Computed values

Within PBEsol ΔSCF on r2SCAN+rVV10 geometries, an O atom (bonded to H and P; accepting an H bond from O, donating an H bond to O; one of 2 alike) of intact adsorbed BuPO3H2 on dried amorphous SiO2, with strained, exposed Si and 1.4 free OH per nm² (coverage 0.69 per nm²) (remark: its lab check passed, but had no case like this; one small patch, and a learned potential made the glass; the surface is metastable, as it has a lower form; at best metastable, as a reacted form is lower) is found to have an O 1s binding energy (referenced to the vacuum level of the adsorbate-free surface, calibrated to one measured line) of 539.40 eV and a ΔBE(O 1s) vs. the substrate peak of 1.22 eV.

Within PBEsol ΔSCF on r2SCAN+rVV10 geometries, a surface O atom (bonded to Hf, and to Hf of the adsorbate; 0.1 Å above the adsorbate-free surface's top heavy atom) beside the adsorbed product of the step O-H* + O-Hf(OH)3* → (O)2Hf(OH)2* + H2O (earlier: HfCl4 binds at O-H and loses Cl as HCl, then H2O replaces the grafted group's Cl with OH, releasing HCl (three times)) on hydroxylated monoclinic HfO2(-111), with 2.3 terminal OH and 2.3 bridging OH per nm² (coverage 0.76 per nm²) (remark: its lab check passed, but had no case like this; the product may have lower forms) is found to have an O 1s binding energy (referenced to the vacuum level of the adsorbate-free surface, calibrated to one measured line) of 535.16 eV and a ΔBE(O 1s) vs. the substrate peak of -0.19 eV.

Within r2SCAN ΔSCF on r2SCAN+rVV10 geometries, an O atom (bonded to C and Si; accepting an H bond from O; one of 3 alike) of intact adsorbed Si(OEt)4 on amorphous InGaZnO4 with 6.9 OH per nm² (coverage 0.86 per nm²) (remark: its lab check passed, but had no case like this; one small patch, and a learned potential made the glass; the surface is metastable, as it has a lower form; partly dissociated, with a bond stretched by over 18%; a bond of the surface opens) is found to have an O 1s binding energy (referenced to the vacuum level of the adsorbate-free surface, calibrated to one measured line) of 536.11 eV, a ΔBE(O 1s) vs. the substrate peak of 1.56 eV, an initial-state contribution to the substrate-referenced oxygen 1s binding-energy shift of 0.11 eV and an O 1s final-state shift vs. the substrate line of 1.45 eV.

Within r2SCAN ΔSCF on r2SCAN+rVV10 geometries, a surface O atom (bonded to H and 2 Al, and to Hf of the adsorbate; donating 2 H bonds to O; level with the adsorbate-free surface's top heavy atom; O-Al 1.88 to 2.03 Å, O-adsorbate Hf 2.20 Å) beside the adsorbed product of the step O-HfCl3* + H2O → O-HfCl2(OH)* + HCl (earlier: HfCl4 binds at O-H and loses Cl as HCl) on hydroxylated α-Al2O3(0001) (15.3 bridging OH/nm²) (coverage = 0.73/nm2) (remark: its lab check passed, but had no case like this; the product may have lower forms) is found to have an O 1s binding energy (referenced to the vacuum level of the adsorbate-free surface, calibrated to one measured line) of 536.28 eV, a ΔBE(O 1s) vs. the substrate peak of 2.04 eV, an initial-state contribution to the substrate-referenced oxygen 1s binding-energy shift of 1.60 eV and an O 1s final-state shift vs. the substrate line of 0.44 eV.